Crystal; Space group; Case; Method; Remark; Magnetization M [μ_B/atom]; lab value
paramontroseite VO2; Pnma; +2% [001] uniaxial strain, lateral dimensions fixed; BEEF-vdW; -; 0.3; -
Au2Cr; Pnma; under 6 GPa; r²SCAN; -; 0.0; -
Ti5Co4Nb; P4/mmm; under 3 GPa; PBEsol; doubtful; 0.0; -
TlGaFe6; P4/mmm; -; LDA (VWN); -; 1.8; -
HfTi2CrC4; C2/m; -; HSE06; -; 0.3; -
Pd2CoMn; C2/m; -; rVV10; -; 1.5; -
Fe5PtNi2; I4/mmm; -; HSE06; -; 2.2; -
Ta2CrSe4; C2/m; -; BEEF-vdW; -; 0.5; -
MnFe5Ga6; Immm; -; PBEsol; not the ground state; 0.9; -
GaCoRuTa; F-43m; biaxially strained by -2% in the (111) plane; LDA; -; 0.2; -
IrCo; P3m1; -; PBEsol; -; 0.8; -
infinite-layer NiSrO2; -; -; r²SCAN; -; 0.3; -
Pb4Au3CuEu2; C222; -; PBEsol; -; 1.4; -
NiSr2O3Br; P4/nmm; -; PBEsol; -; 0.1; -
IrBa3O6; C2/m; under biaxial strain of +2.4% in the (010) plane, other dimensions fixed; mBEEF; -; 0.3; -
Ni6RhCr; P4/mmm; -; PBEsol; doubtful; 0.0; -
VBiSe4; Pnna; -; HSE06; -; 0.1; -
TaMnSe5; P21/m; -; HSE12s; not the ground state; 0.5; -
FeMn3Pt4; I4/mmm; -; r²SCAN; not the ground state; 2.2; -
MnYbSb2; P4/nmm; ↑↓↑↓ spin order; BLYP; 4f moments left out; 0.0; -
C4H12CuN2O4; P21/c; at 2 GPa; DD-r²SCANH; -; 0.0; -
CoPtFe3Mn3; P4mm; biaxially strained by +0.75% in the (001) plane; r²SCAN; -; 2.4; -
SnAlFe; I4mm; biaxially strained by +1.5% in the (001) plane; PBEsol; -; 0.3; -
bcc Fe; Im-3m; -; LDA; -; 2.1; saturation moment per atom = 2.2 μB (bcc)
GeTiSe3; R-3; -; sX-LDA; doubtful: a missing or small moment may come from starting with too little spin, or none; 0.0; -
GeCu3O4; Pc; cell parameters taken from SnCu3O4; PBEsol; -; 0.1; -
FeMn3Sc2; P6_3/mmc; -; PBEsol; -; 0.2; -
UPdSb2; P4/nmm; -; HSE06; not the ground state; 0.5; -
Mn2CuGe; P4/mmm; spins up-up-down-down; LDA; -; 0.0; -
Ni7Pd3; C2/m; -; HSE06; -; 0.7; -
Mn2CoFe3; C2/m; biaxially strained by -1.6% in the (001) plane; HSE06; doubtful: the run may have ended in a false, metastable or unconverged electronic or spin state; 1.9; -
CrRh2In; I4/mmm; -; PBEsol; -; 0.0; -